We ran r2SCAN+rVV10 on (Zn, Ti) co-doped layered hexagonal Al0.67Sc0.33N with 4.17% Zn and 4.17% Ti on the cation sites, layers held flat (cell and ions relaxed to zero stress, single Al28Sc16Ti2Zn2N48 SQS cell) and found that its mean net Bader charge of Al is 2.51 e, its mean net Bader charge of Sc is 1.88 e, its mean net Bader charge of Ti is 2.07 e, its mean net Bader charge of Zn is 1.09 e and its mean net Bader charge of N is -2.22 e.

We ran r2SCAN with half a core hole on an O atom (of a hydroxyl; neighbours Zn at 2.00 Å (which has 4 O), In at 2.18 Å (6 O); H at 0.976 Å; 0.98 Å from the defect) at interstitial H (charge +1; as a hydroxyl; nearest metals Zn at 2.4 Å, Zn at 2.4 Å, In at 2.7 Å, In at 3.4 Å and Ga at 3.5 Å) in amorphous In-Ga-Zn oxide (In:Ga:Zn = 2:2:1) (remark: such values missed their lab check; a learned potential made the glass) and found that its E_onset(with defect) − E_onset(without defect) for the same atom's O K-edge absorption is 2.05 eV and its centre-of-gravity shift of the O K-edge absorption spectrum with respect to the same atom in the defect-free cell is 1.15 eV.

When solid C11H23ClGeN2 (SMILES CC(C)[N]1C(C(C)(C)C)=[N+](C(C)C)[Ge-]1[Cl]) (molecular crystal, space group C2/c, 4 formula units per primitive cell, an ordered model of a disordered crystal) is calculated with r2SCAN+rVV10//rev-vdW-DF2 (remark: the same calculation in rev-vdW-DF2 missed its lab check on differences between like compounds), the ΔE_sub (static, no vibrations) is 112.0 kJ/mol and the heat of sublimation at 298 K (approximated as static energy − 2RT) is 107.0 kJ/mol.

We ran rev-vdW-DF2 on SiClOH* on Si-terminated t-MoSi2(112) and found that its shortest bond from adsorbate Si to surface Si is 2.30 Å, its shortest Si–Mo bond length between adsorbate and surface is 2.51 Å, its O–H bond length in the adsorbate is 0.97 Å, its O–Si bond length in the adsorbate is 1.66 Å and its Si–Cl bond length in the adsorbate is 2.11 Å.

We ran HSE06 on r2SCAN geometries on an In atom (bonded to 5 O; 3.64 Å from the defect) at an O vacancy holding one H (charge +1; as H on metal; the missing O was bonded to 1 In, 1 Ga and 1 Zn; nearest metals Ga at 2.0 Å, In at 2.3 Å, Zn at 2.5 Å, Ga at 2.8 Å and Ga at 3.2 Å) in amorphous InGaZnO4 (remark: such values missed their lab check, which had only other elements; a learned potential made the glass) and found that its ¹¹⁵In NMR quadrupolar coupling parameter C_Q is 117 MHz.

When Sn on Al's site in α-Al2O3 (space group R-3c) (charge 0, spin 1/2, about C3 symmetry, nucleus: Sn with 6 O at 2.07 to 2.21 Å, part of the defect and with the most spin) is calculated with PBEsol on HSE06 geometries (remark: this charge is never the stable one; the isotropic part lacks core polarization), the ¹¹⁹Sn isotropic hyperfine parameter is -22972 MHz and the axial component b of the tin-119 hyperfine tensor (A∥ = A_iso + 2b) is -43.3 MHz.

When Ti_Si in β-N4Si3 (energetically preferred configuration in each charge state) is calculated with HSE06 hybrid DFT (remark: not checked against measurements), the relaxation volume of the defect with charge -1, electron chemical potential at the VBM is 9.8 Å3 and the relaxation volume ΔV_rel of the -1 charge state, Fermi energy at the conduction band edge is 7.5 Å3.

We ran rev-vdW-DF2 on a (310)-oriented AlCu surface (space group C2/m, No. 12) (outer planes as cut: Cu/Al2/Al/Cu at depths of 0.0/0.4/0.5/0.9 Å, axes: 12.1 × 4.1 × 6.9 Å) (remark: not checked against measurements) and found that its surface energy (at mid-range chemical potentials) is 1.6 J/m², its surface energy (Al-poor limit) is 1.6 J/m² and its surface energy (Al-rich limit) is 1.5 J/m².

When an isolated slab with 6 metal-atom layers built from bulk P21/c Hf0.5Zr0.5O2 in the (001) orientation (Hf and Zr planes interleaved one by one, -1.5% applied biaxial strain, both faces bare) is calculated with r2SCAN+rVV10 (remark: not checked against measurements), the average cation Bader charge in cation layer 1 (counted from the surface with the higher vacuum level) is 2.59 e, the average cation Bader charge in cation layer 2 (counted from the surface with the higher vacuum level) is 2.66 e, the average cation Bader charge in cation layer 3 (counted from the surface with the higher vacuum level) is 2.66 e, the average cation Bader charge in cation layer 4 (counted from the surface with the higher vacuum level) is 2.66 e, the average cation Bader charge in cation layer 5 (counted from the surface with the higher vacuum level) is 2.66 e and the average cation Bader charge in cation layer 6 (counted from the surface with the higher vacuum level) is 2.59 e.

When one He atom in GeS2 glass (diffusion bottleneck in a single cell, its center 2.71 Å from the closest atom of the guest-free glass, closest contact d(He–S) = 2.75 Å) is calculated with PBE0-D3(BJ) on r2SCAN+rVV10 geometries (remark: not checked against measurements; a learned potential made the glass), the activation energy of permeability (peak of the lowest-barrier path across the glass, gas-phase reference) is 0.10 eV and the migration barrier from the lowest-energy site to the highest saddle point on the most favorable path through the glass is 0.14 eV.

We ran r2SCAN meta-GGA on Y on Ga's site in zinc-blende GaAs (space group F-43m) (charge 0) (remark: such values missed their lab check, which had only other elements; one k-point can split like atoms by about 0.3 eV) and found that its average change in gallium 2p binding energy from its perfect-crystal value for 11 atoms 4.1 Å from the defect center (initial-state approximation) is -0.01 eV.

When a single Si vacancy at the mixed Sc/Si-terminated ScSi(010) surface (CrB type) (most stable termination, unreconstructed) is calculated with r2SCAN meta-GGA (remark: not checked against measurements; uses lower magnetic states in which it wasn't relaxed), the ΔE_f^eff vs. stoichiometric bulk at 300 °C is 1.83 eV.